First-principles data

formula & space group & system & functional & remark & specific surface energy [J m⁻²] & expt. \\
\hline
tetragonal zircon bismuth vanadate (110) & - & slab thickness = 10.5 Å & PET-OMat-S (machine-learned potential) & - & 0.47 & - \\
ordered In0.4Ga0.4Al0.2As (11-20) & R3m, #160 & slab thickness = 4.2 Å & PET-OMAD-S (machine-learned potential) & - & 0.51 & - \\
δ-titanium nitride (001) & - & slab thickness = 8.4 Å & PET-MAD-S 1.6 (machine-learned potential) & - & 1.30 & - \\
EuGe2-type calcium disilicide (11-20) & - & slab thickness = 3.9 Å & GGA-PBEsol & - & 0.94 & - \\
NaLiSe (110) & F-43m, #216 & slab thickness = 18.4 Å & SCAN & doubtful: it includes the strain energy of another functional's geometry & 0.41 & - \\
L12 Pd3Au & Pm-3m & (111) surface, 6.8 Å film & PET-OMat-S (machine-learned potential) & - & 1.21 & - \\
zinc-blende gallium bismuthide (110) & - & slab thickness = 9.0 Å & r²SCAN & - & 0.40 & - \\
rutile-type zirconia (001) & - & slab thickness = 4.8 Å & r²SCAN & doubtful: it includes the strain energy of another functional's geometry & 2.29 & ZrO2 (amorphous): mean surface energy = 0.7 J/m² (surface enthalpy, derived from experimental data) \\
AlSb & Cmcm & (110) surface, 16.7 Å film & LDA & doubtful: it includes the strain energy of another functional's geometry & 0.56 & - \\
Ag2O3 (silver(III) oxide) & Fdd2, #43 & (010) face, slab thickness = 9.7 Å & r²SCAN & - & 1.25 & - \\
HfN & P63/mmc & (10-10) surface, 5.4 Å film & CHGNet 0.3.0 (machine-learned potential) & - & 1.01 & - \\
LiRh (11-20) & P-6m2, #187 & slab thickness = 6.6 Å & MACE-MPA-0 (machine-learned potential) & - & 1.53 & - \\
SrPd2P2 (100) & I4/mmm, #139 & slab thickness = 6.3 Å & PET-MAD-S 1.6 (machine-learned potential) & - & 0.95 & - \\
Al2GeSiO7 (010) & Cm, #8 & slab thickness = 11.8 Å & GGA-PBE & doubtful: it includes the strain energy of another functional's geometry & 1.54 & - \\
TiNbAl6 (010) & C2/m, #12 & slab thickness = 7.7 Å & r²SCAN & doubtful: it includes the strain energy of another functional's geometry & 2.07 & - \\
CoFe (11-20) & R-3m, #166 & slab thickness = 7.4 Å & MACE-MPA-0 (machine-learned potential) & - & 2.37 & - \\
wurtzite magnesium oxide (11-20) & - & slab thickness = 5.0 Å & GGA-PBE & - & 1.35 & MgO (Fm-3m): mean surface energy = 1.04 J/m² (powder, heat of solution) \\
WGeSi (100) & C2/m, #12 & slab thickness = 12.4 Å & GGA-PBEsol & - & 2.19 & - \\
TiNbSi2 (100) & Immm, #71 & slab thickness = 5.4 Å & GGA-PBE & - & 1.93 & - \\
W2Mo (001) & I4/mmm, #139 & slab thickness = 9.5 Å & EAM (force field) & - & 3.21 & - \\
AuAg2 (0001) & P-3m1, #164 & slab thickness = 14.5 Å & r²SCAN & doubtful: it includes the strain energy of another functional's geometry & 0.99 & - \\
CuPt-ordered GaAs0.5Sb0.5 (11-20) & R3m, #160 & slab thickness = 6.3 Å & PET-OMAD-S (machine-learned potential) & - & 0.54 & - \\
ScTaC2 (11-20) & R-3m, #166 & slab thickness = 6.4 Å & GGA-PBE & - & 2.99 & - \\
orthorhombic zinc silicon nitride (010) & Pna21, #33 & slab thickness = 9.5 Å & PBE+D3(BJ) & doubtful: it includes the strain energy of another functional's geometry & 2.36 & - \\
CrB-type YbSi & Cmcm & (001) surface, 3.8 Å film & GGA-PBEsol & doubtful & 1.08 & - \\
LaPd2Sb2 (100) & P4/nmm, #129 & slab thickness = 4.6 Å & PET-OMAD-S (machine-learned potential) & - & 0.67 & - \\
HgTe & P3221 & (10-10) surface, 17.8 Å film & BLYP & doubtful: it includes the strain energy of another functional's geometry & 0.10 & - \\
In & Im-3m & (111) surface, 6.6 Å film & GGA-PBE & - & 0.34 & In (I4/mmm): mean surface energy = 0.63 J/m² (generally measured just below melting point) \\
Zr2CS MAX phase & P63/mmc & (11-20) surface, 5.1 Å film & GGA-PBEsol & - & 2.43 & - \\
B20 NiSi & P213 & (001) surface, 8.9 Å film & r²SCAN & doubtful: it includes the strain energy of another functional's geometry & 0.94 & - \\
TiSnSe4 (110) & Imma, #74 & slab thickness = 10.4 Å & PET-OMAD-S (machine-learned potential) & - & 0.30 & - \\
NiAu & P4/mmm & (110) surface, 10.4 Å film & GGA-PBE & - & 1.31 & - \\